DFT results

Task: estimate the DFT-r2SCAN result for an O atom (bonded to 2 In and 1 Zn; 3.68 Å from the defect) at an O vacancy holding two H (charge 0; as two H on metals; the missing O was bonded to 2 Ga and 2 Zn; nearest metals Ga at 1.8 Å, Zn at 2.1 Å, Ga at 2.7 Å, Zn at 2.7 Å and Zn at 3.6 Å) in low-density a-InGaZnO4 (ρ = 5.24 g/cm³) (remark: not checked against measurements; a learned potential made the glass; includes a lasting rearrangement of the glass; with the core hole its sign may differ).
Answer: initial-state oxygen 1s core-electron binding energy minus its mean value in the film without defects -0.69 eV and initial-state chemical shift of the O 1s XPS binding energy from the same atom's defect-free value -0.20 eV